Within r2SCAN+D4, monoclinic Cu2HfI6 (P21/c, monoclinic) is found to have a G of 7 GPa and an E-modulus of 17 GPa.
monoclinic KNaGa2Ti4O12 (P21/m, monoclinic) was studied in r2SCAN, where its magnetization M equals 0.00 μB per atom.